* ordered Mg₀.₂₅Zn₀.₇₅Se (P4̄3m, #215), Ag_Mg center, alloy with ordered site occupancies: r2SCAN meta-GGA (remark: this charge state isn't settled) d_NN(Ag–Se) at q = +1 2.56 Å, magnitude of the Ag displacement from its lattice site for defect charge +1 0.12 Å